Compound & Case & Method & Remark & Minimum W-Si distance from the solute [Å] & Minimum W-Ru distance from the solute [Å] & Bader charge of solute W [e] & Voronoi volume VV of solute W [Å³] \\
\hline
W_Co at the Si-terminated CoSi₂(111)/Ru(0001) coincidence interface & lowest-energy site, 1 solute per 0.86 nm², 7:13 coincidence of surface cells, 5.2° rotation, Ru strained 2% and 2% & r2SCAN & an idealized interface, with no sites tried inside the Ru & 2.55 & 2.78 & 0.30 & 14.5 \\